Formula; Symmetry; Case; Functional; Result; observed
Sc3C2F; P-3m1, #164; (11-20) surface, 5.0 Å slab; vdW-DF2; ionization potential 3.1 eV; -
Cd4HgS5; I-4m2; -; PET-OMAD-S (machine-learned potential); "shear modulus (Hill average) 16.18 GPa; Young's modulus (Hill average) 44.54 GPa; elastic constant C11 87.41 GPa; elastic constant C12 38.57 GPa; elastic constant C13 54.04 GPa; elastic constant C33 71.14 GPa"; -
InAs; -; (110) film, about 9 Å thick, with P for the outermost As; PBE0@PBE; ionization potential 5.8 eV; -
hexagonal niobium disilicide; -; (0001) surface, 11.0 Å slab; DFT-r2SCAN; work function 4.1 eV; NbSi2 (P6222): work function = 4.18 eV (298 K)